| formula | symmetry | case | method | remark | result |
|---|---|---|---|---|---|
| amorphous InGaZnO4 | - | O atom (neighbours Ga at 1.83 Å (which has 4 O), Zn at 2.02 Å (5 O), In at 2.06 Å (5 O)), defect-free, quenched sample 5 | HSE06 ΔSCF on r²SCAN geometries | not checked against measurements; a learned potential made the glass | core-level O 1s binding-energy shift (relative to its element's mean in the defect-free film) -0.47 eV |
| amorphous Al2O3/amorphous Si3N4 heterostructure | - | O atom (bonded to 2 Si at 1.61 to 1.69 Å with an angle of 139°; 0.6 Å into the amorphous Si3N4 from the interface) in a stack | HSE06 ΔSCF | atoms' shifts narrowly missed their lab check; one small model of the interface; the band offset between the layers probably has the wrong sign | core-level O 1s binding-energy shift (relative to the mean line inside the amorphous Al2O3) 0.51 eV |
| α-cristobalite SiO2 (101) with silanol number α_OH = 4.9 nm⁻² (single silanols) | - | O atom (bonded to C and Al; accepting an H bond from O; one of 2 alike) of intact adsorbed Al(OMe)3, surface concentration Γ = 0.61 nm⁻² | r²SCAN ΔSCF on r²SCAN+rVV10 geometries | not checked against measurements | core-level O 1s binding-energy shift (relative to O bonded to C and Al in gaseous Al(OMe)3) -0.52 eV; initial-state part of the O 1s shift (relative to O bonded to C and Al in gaseous Al(OMe)3) 0.28 eV; final-state (screening) part of the O 1s shift (relative to O bonded to C and Al in gaseous Al(OMe)3) -0.80 eV |
| hydroxylated monoclinic HfO2(-111) surface (2.3 terminal OH/nm², 2.3 bridging OH/nm²) | - | O atom (in C9H21HfO3; bonded to C and Hf, and to Hf of the surface; one of 2 alike) of the adsorbed product of the step O-H* + Hf(OiPr)4 → O-Hf(OiPr)3* + iPrOH, surface concentration Γ = 0.76 nm⁻² | r²SCAN ΔSCF on r²SCAN+rVV10 geometries | not checked against measurements; the product may have lower forms | core-level O 1s binding-energy shift (relative to O bonded to C and Hf in gaseous Hf(OiPr)4) 0.22 eV; initial-state part of the O 1s shift (relative to O bonded to C and Hf in gaseous Hf(OiPr)4) 1.35 eV; final-state (screening) part of the O 1s shift (relative to O bonded to C and Hf in gaseous Hf(OiPr)4) -1.13 eV |
| HfSiO4/Si(001) | - | O atom (bonded to 2 Si at 1.64 to 1.65 Å with an angle of 141°; 4.1 Å from the defect's centre; 0.1 Å into the Si from the interface) at a Si dangling bond (backed by three Si) (charge 0; spin moment 1 μB; 0.7 Å into the Si from the interface) in a stack | PBEsol ΔSCF on HSE06 geometries | atoms' shifts narrowly missed their lab check; one small model of the interface; the mean of any spin-split line; includes this model's interface dipole | core-level O 1s binding-energy shift (relative to the mean line inside the amorphous HfSiO4 without the defect) -0.39 eV |
| amorphous ternary oxide containing gallium and zinc in a mole ratio of 1 to 1 | - | O atom (neighbours Ga at 1.85 Å (which has 4 O), Ga at 1.92 Å (4 O), Ga at 2.01 Å (5 O), Zn at 2.22 Å (4 O); 2.58 Å from the defect) at an O vacancy (charge +2; the missing O was bonded to 1 Ga and 3 Zn; nearest metals Ga at 2.1 Å, Zn at 2.2 Å, Zn at 2.2 Å, Zn at 2.2 Å and Ga at 3.0 Å) | r²SCAN ΔSCF | not checked against measurements; a learned potential made the glass; includes a lasting rearrangement of the glass; without the cell's charged background, about 0.2 eV higher per unit of positive charge | core-level O 1s binding-energy shift (relative to its element's mean in the defect-free film) 0.70 eV |
| bixbyite indium oxide | Ia-3 | Ga atom occupying an In lattice site next to a F atom occupying an O lattice site, charge +1, on the In site with 6 O at 2.13 to 2.23 Å, atom: O with 1 Ga at 2.00 Å and 3 In at 2.22 to 2.30 Å, 2.0 Å from the defect | r²SCAN ΔSCF | such values missed their lab check | core-level O 1s binding-energy shift (relative to the perfect crystal) 0.57 eV; initial-state part of the O 1s shift (relative to the perfect crystal) 0.61 eV; final-state (screening) part of the O 1s shift (relative to the perfect crystal) -0.04 eV |
| bare Si(100), with buckled dimers (p(2×2)) | - | O atom (bonded to C, and to Si of the surface) of intact adsorbed CO2, coverage 0.85 per nm² | r²SCAN ΔSCF on r²SCAN+rVV10 geometries | not checked against measurements | core-level O 1s binding-energy shift (relative to O bonded to C in gaseous CO2) -4.93 eV; initial-state part of the O 1s shift (relative to O bonded to C in gaseous CO2) -1.06 eV; final-state (screening) part of the O 1s shift (relative to O bonded to C in gaseous CO2) -3.87 eV |
| amorphous In-Ga-Zn oxide (In:Ga:Zn = 10:1:1) | - | O atom (of a hydroxyl; neighbours Zn at 1.98 Å (which has 5 O), Zn at 2.11 Å (4 O), In at 2.28 Å (5 O); H at 0.994 Å; 0.99 Å from the defect) at an O vacancy holding two H (charge +2; as one H on metal and a hydroxyl; the missing O was bonded to 2 In, 1 Ga and 1 Zn; nearest metals In at 2.1 Å, Zn at 2.2 Å, In at 2.2 Å, Ga at 2.4 Å and Ga at 3.7 Å) | r²SCAN ΔSCF | a learned potential made the glass; without the cell's charged background, about 0.2 eV higher per unit of positive charge | core-level O 1s binding-energy shift (relative to its element's mean in the defect-free film) 1.18 eV |
| amorphous ternary oxide containing indium and zinc in a mole ratio of 1 to 5 | - | O atom (neighbours Zn at 1.92 Å (which has 4 O), Zn at 1.98 Å (4 O), In at 2.18 Å (6 O), In at 2.20 Å (6 O)), defect-free quenched configuration #1 | LAK ΔSCF on r²SCAN geometries | not checked against measurements; a learned potential made the glass | core-level O 1s binding-energy shift (relative to its element's mean in the defect-free film) -0.23 eV |
| Al2O3/SiO2 on a (001)-oriented silicon substrate | - | O atom (bonded to 1 Si at 1.65 Å and 2 Al at 1.79 to 2.00 Å; 0.1 Å into the amorphous Al2O3 from the SiO2/Al2O3 interface nearest the channel's upper face) in a stack | r²SCAN ΔSCF on HSE06 geometries | atoms' shifts narrowly missed their lab check; one small model of the interface; includes this model's interface dipole | core-level O 1s binding-energy shift (relative to the mean line inside the amorphous SiO2 on the channel's upper face) 0.51 eV |
| bare Mo(110) | - | O atom (in C5H13O2Si; bonded to C and Si, and to 2 Mo of the surface) of reacted Si(nPr)(OMe)3 (split into C5H13O2Si (on Mo) and CH3O (on Mo)), coverage 0.65 per nm² | r²SCAN ΔSCF on r²SCAN+rVV10 geometries | not checked against measurements; other products may be lower | core-level O 1s binding-energy shift (relative to O bonded to C and Si in gaseous Si(nPr)(OMe)3, after adding the adsorbate-free surface's work function) -0.27 eV; initial-state part of the O 1s shift (relative to O bonded to C and Si in gaseous Si(nPr)(OMe)3, after adding the adsorbate-free surface's work function) 2.85 eV; final-state (screening) part of the O 1s shift (relative to O bonded to C and Si in gaseous Si(nPr)(OMe)3, after adding the adsorbate-free surface's work function) -3.12 eV |
| amorphous ternary oxide containing indium and zinc in a mole ratio of 2 to 1 | - | O atom (neighbours Zn at 1.93 Å (which has 4 O), Zn at 1.96 Å (5 O), In at 2.01 Å (5 O), Zn at 2.07 Å (5 O)), defect-free quenched configuration #2 | r²SCAN ΔSCF | not checked against measurements; a learned potential made the glass | core-level O 1s binding-energy shift (relative to its element's mean in the defect-free film) -0.07 eV |
| a-In–Ga–Zn–O with cation ratio In:Ga:Zn = 3:1:2 | - | O atom (neighbours Zn at 1.93 Å (which has 3 O), In at 2.03 Å (5 O), In at 2.06 Å (5 O); 2.8 Å from the defect) at interstitial H (charge -1; as H on metal; nearest metals Zn at 1.6 Å, Zn at 1.7 Å, Ga at 3.1 Å, In at 3.3 Å and In at 3.3 Å) | r²SCAN ΔSCF | not checked against measurements; a learned potential made the glass; usually not the lowest form at this charge; without the cell's charged background, about 0.2 eV higher per unit of positive charge | core-level O 1s binding-energy shift (relative to its element's mean in the defect-free film) -0.40 eV |
| TiN(001)/a-HfO2/TiN(001) (+5.2 O/nm²) | - | O atom (bonded to 1 Ti at 1.74 Å and 1 Hf at 2.12 Å with an angle of 151°; 1.7 Å from the defect's centre; 1.9 Å into the amorphous HfO2 from the electrode's outer plane) at a Ti vacancy (in the electrode's outer plane) in a stack | LAK ΔSCF on r²SCAN geometries | atoms' shifts narrowly missed their lab check; one small model of the interface; the stack has a lower, rebuilt form; atoms move off their sites | core-level O 1s binding-energy shift (relative to the same atom without the defect) -0.05 eV |
| TiN(001)/a-HfO2/a-SiO2/TiN(001) with 1.7 nm⁻² of excess O | - | added O atom (bonded to 1 Ti at 1.70 Å and 1 Si at 1.81 Å with an angle of 160°; 2.0 Å into the amorphous SiO2 from the electrode's outer plane) at interstitial O (2.0 Å into the amorphous SiO2 from the electrode's outer plane) in a stack | r²SCAN ΔSCF | atoms' shifts narrowly missed their lab check; one small model of the interface; the shift's zero is unsure by a few tenths of an eV; includes this model's interface dipole | core-level O 1s binding-energy shift (relative to the mean line 3 to 5.5 Å from the metal in the amorphous HfO2 without the defect) -1.77 eV |
| amorphous In-Ga-Zn oxide (In:Ga:Zn = 1:1:4) | - | O atom (neighbours Zn at 1.93 Å (which has 2 O), Zn at 2.05 Å (4 O), In at 2.14 Å (5 O), In at 2.15 Å (5 O); 3.14 Å from the defect) at an O vacancy (charge 0; the missing O was bonded to 1 In and 3 Zn; nearest metals Zn at 1.5 Å, Zn at 1.7 Å, Zn at 1.8 Å, In at 2.3 Å and Zn at 3.3 Å) | HSE06 ΔSCF on r²SCAN geometries | not checked against measurements; a learned potential made the glass | core-level O 1s binding-energy shift (relative to its element's mean in the defect-free film) 0.08 eV |
| a-In–Ga–Zn–O with cation ratio In:Ga:Zn = 2:1:2 | - | O atom (of a hydroxyl; neighbours Zn at 2.03 Å (which has 5 O), Zn at 2.10 Å (4 O), In at 2.23 Å (5 O); H at 0.976 Å; 0.98 Å from the defect) at interstitial H (charge +1; as a hydroxyl; nearest metals Zn at 2.5 Å, Zn at 2.6 Å, In at 2.8 Å, Zn at 2.9 Å and Zn at 3.0 Å) | r²SCAN ΔSCF | a learned potential made the glass; without the cell's charged background, about 0.2 eV higher per unit of positive charge | core-level O 1s binding-energy shift (relative to its element's mean in the defect-free film) 2.43 eV |
| amorphous Ga-Zn oxide (Ga:Zn = 2:1) | - | O atom (neighbours Ga at 1.85 Å (which has 5 O), Ga at 1.86 Å (5 O), Zn at 1.87 Å (4 O)), defect-free, quenched sample 2 | r²SCAN ΔSCF | not checked against measurements; a learned potential made the glass | core-level O 1s binding-energy shift (relative to its element's mean in the defect-free film) -0.34 eV |
| 1L WSe2 covered by amorphous Al2O3 | - | O atom (bonded to 1 H at 0.96 Å and 1 Al at 1.76 Å with an angle of 114°; 1.1 Å into the amorphous Al2O3 from the interface) in a stack | r²SCAN ΔSCF on HSE06+D3(BJ) geometries | atoms' shifts narrowly missed their lab check; one small model of the interface | core-level O 1s binding-energy shift (relative to the mean line inside the amorphous Al2O3) -0.26 eV |
| monoclinic HfO2(001) between Ti3AlC(001) electrodes | - | O atom (bonded to 1 Al at 1.90 Å, 2 Hf at 2.05 to 2.17 Å and 1 Ti at 2.33 Å; 1.6 Å into the monoclinic HfO2(001) from the electrode's outer plane) in a stack | PBEsol ΔSCF on r²SCAN geometries | atoms' shifts narrowly missed their lab check; one small model of the interface; the stack's own moments are left out; the shift's zero is unsure by a few tenths of an eV | core-level O 1s binding-energy shift (relative to the mean line 3 to 5.5 Å from the metal in the monoclinic HfO2(001)) -0.09 eV; initial-state part of the O 1s shift (relative to the mean line 3 to 5.5 Å from the metal in the monoclinic HfO2(001)) 0.26 eV; final-state (screening) part of the O 1s shift (relative to the mean line 3 to 5.5 Å from the metal in the monoclinic HfO2(001)) -0.35 eV |
| amorphous In-Ga-Zn oxide (In:Ga:Zn = 4:2:3) | - | O atom (neighbours Zn at 1.87 Å (which has 4 O), In at 2.06 Å (5 O), In at 2.08 Å (6 O)), defect-free, quenched sample 2 | LAK ΔSCF on r²SCAN geometries | not checked against measurements; a learned potential made the glass | core-level O 1s binding-energy shift (relative to its element's mean in the defect-free film) -0.51 eV |
| bare RuAl(110) | - | O atom (bonded to C, and to Al and Ru of the surface) of intact adsorbed CF3COOH, coverage 1.00 per nm² | PBEsol ΔSCF on r²SCAN+rVV10 geometries | not checked against measurements | core-level O 1s binding-energy shift (relative to O bonded to C in gaseous CF3COOH, after adding the adsorbate-free surface's work function) -3.13 eV |
| amorphous In-Ga oxide (In:Ga = 1:2) | - | O atom (neighbours Ga at 1.85 Å (which has 4 O), In at 2.09 Å (6 O), In at 2.14 Å (5 O)), defect-free, quenched sample 1 | LAK ΔSCF on r²SCAN geometries | not checked against measurements; a learned potential made the glass | core-level O 1s binding-energy shift (relative to its element's mean in the defect-free film) 0.03 eV |